Simulation summary

Crystal  Space group  System  Theory  V/N [A^3/atom]
SnSi4C5  R3m  -1% biaxial strain in the (10-10) plane  GFN1-xTB (tight binding)  11.5
Pb₃ZrSn₂O₉  No. 25  -  r2SCAN meta-GGA  14.0